Simulation summary

Task: estimate the LAK result for Pt5Li4 intermetallic [I4/mmm, #139].
Answer: calculated energy band gap 0.0 eV

Q: What does DFT (r2SCAN) give for Cr4NiGaC2 [P-6m2] (remark: doubtful: two programs disagree under PBEsol)?
A: The k (589 nm) is 3.726.

Q: What does TPSS give for NiGe [P213] (remark: doubtful: the average over energy may be far from the value at the Fermi level itself, and can even change the other way)?
A: The DOS within ~0.2 eV of E_F is 0.405 states/eV per atom.

Task: estimate the DFT-PBEsol result for cesium indium telluride (CsInTe2) [Ama2, #40] (remark: without LO-TO splitting).
Answer: top zone-centre optical mode 196 1/cm

Task: estimate the PBEsol+DMFT result for LiLa2RuO6 [C2/m] (-2.4% biaxial strain in the (001) plane).
Answer: calculated energy band gap 0.9 eV

Q: What does rev-vdW-DF2 give for vanadium tungsten sulfide (VW2S6) [Cm, #8] (in the unit cell of TaW2S6) (remark: doubtful: the average over energy may be far from the value at the Fermi level itself, and can even change the other way)?
A: The DOS within ~0.2 eV of E_F is 0.364 states/eV per atom.

Task: estimate the DFT-PBEsol result for LaPd2Sb [Fm-3m].
Answer: average volume per atom 21 Å³/atom

Task: estimate the revTPSS result for ScZnAlSn intermetallic [Pmmm, #47].
Answer: DOS within ~0.2 eV of E_F 0.431 states/eV per atom and mean carrier speed at the Fermi energy 6.245 10⁵ m/s

Task: estimate the HISS result for C14H4S12 [P-1, #2] (under 2 GPa pressure).
Answer: calculated energy band gap 2.1 eV

Q: What does DFT-PBEsol give for Mg2SnSiN4 [I-42m, #121]?
A: The onset energy of strong light absorption (abs. coeff. 10/μm) is 3.352 eV, the reflectance (589 nm) is 19.84 %, the optical constant n at 589 nm is 2.599, the k (589 nm) is 0.122, the optical constant n at 193 nm is 2.441 and the k (193 nm) is 1.160.

Task: estimate the optB88-vdW result for indium aluminum sulfide (InAlS2) [R-3m, #166].
Answer: second-order elastic constant C33 111.1 GPa, second-order elastic constant C44 17.90 GPa, Poisson's ratio from the Hill-averaged bulk and shear moduli 0.299, polycrystalline longitudinal elastic wave velocity v_l 4.809 km/s, v_t (polycrystal) 2.577 km/s and Debye temperature from elastic wave velocities 308.9 K

Q: What does PET-MAD-S 1.6 (machine-learned potential) give for CGe13Si2 [P3m1] (+2% biaxial strain in the (0001) plane)?
A: The energy relative to the unstrained structure is 8.497 meV atom⁻¹ and the half-trace of the in-plane stress tensor (compression negative) is 3.086 GPa.

Task: estimate the r2SCAN0 result for MgB2O4 [I4/m, #87].
Answer: calculated minimum direct energy gap 7.684 eV

Q: What does PET-OMat-S (machine-learned potential) give for Ga7NAs6 [R3m]?
A: The softest optical mode frequency at q = 0 (negative if unstable) is 31.60 1/cm.

Task: estimate the GAM result for Ta5Mn4Ni [P4/mmm] (+1% biaxial strain in the (001) plane).
Answer: average volume per atom 14 Å³/atom

Task: estimate the MACE-MPA-0+D3(BJ) (machine-learned potential) result for Sn2PtS3Se3 [P3m1] (+1% uniaxial strain along [1-100]).
Answer: energy relative to the unstrained structure 0.726 meV atom⁻¹ and σ (uniaxial, tension positive) 1.023 GPa

Task: estimate the PET-MAD-S 1.6 (machine-learned potential) result for Rb2ZnPo2 [Ibam, #72].
Answer: average volume per atom 41 Å³/atom

Task: estimate the rev-vdW-DF2 result for silver tungsten bromide (Ag2WBr6) [R-3, #148] (+1.5% (0001) biaxial strain).
Answer: reflectance (589 nm) 13.38 %, optical constant n at 589 nm 2.021, k (589 nm) 0.454, optical constant n at 193 nm 2.173 and k (193 nm) 1.231

Task: estimate the vdW-DF-cx result for niobium cobalt selenide (NbCoSe2) [P-4m2, #115] (+3.6% (001) biaxial strain).
Answer: average volume per atom 21 Å³/atom

Task: estimate the DFT (r2SCAN) result for defect chalcopyrite CdAl2Te4 [I-4].
Answer: average electron effective mass 0.21 m_e

Task: estimate the LAK result for TaW7 intermetallic [Cmmm, #65] (remark: doubtful: it includes the strain energy of another functional's geometry).
Answer: E_f 0.0 eV/atom

Q: What does rev-vdW-DF2 give for Zr2TiWSi4 [Pm] (+1.5% biaxial strain in the (001) plane)?
A: The DOS within ~0.2 eV of E_F is 0.567 states/eV per atom.

Q: What does DFT (r2SCAN) give for titanium oxide (Ti6O) [P-31m, #162]?
A: The E_f is -0.9 eV/atom.

Q: What does DFT-PBEsol give for silver thallium hafnium sulfide (Ag3TlHfS4) [P-43m, #215]?
A: The total (electronic + ionic) dielectric constant is 8.